Crystal; Space group; Case; Method; Result; lab value
D022 NbAl3; I4/mmm; holes; HSE06 + SOC; "thermoelectric power (TEP) at 600 K with doping of 1e+18 per cubic centimetre 8 μV K⁻¹; thermoelectric power (TEP) at 600 K with doping of 1e+19 per cubic centimetre 8 μV K⁻¹; thermoelectric power (TEP) at 600 K with doping of 1e+20 per cubic centimetre 11 μV K⁻¹; thermoelectric power (TEP) at 600 K with doping of 1e+21 per cubic centimetre 43 μV K⁻¹"; -
ZnGa2S4; P-42m, no. 111; free holes; r2SCAN + SOC; "maximum power factor divided by relaxation time at 300 K 29 ×10¹⁰ W/(m K² s); maximum power factor divided by relaxation time at 600 K 74 ×10¹⁰ W/(m K² s); maximum power factor divided by relaxation time at 900 K 100 ×10¹⁰ W/(m K² s)"; -
γ-Ti3O5; -; -; HSE06; "clamped-ion dielectric permittivity ε(∞) 7.24; index of refraction (n) 2.69; birefringence Δn 0.576; sub-gap reflectivity R 0.210; clamped-ion polarisability 14.1 Å³ per formula unit"; Ti3O5 (C2/m): refractive index = 2.19 (at 589 nm, least principal value)
BP; R-3m, no. 166; -; r2SCAN; "1D u_rms(B) at 298 K 0.061 angstrom; 1D u_rms(P) at 298 K 0.053 angstrom"; -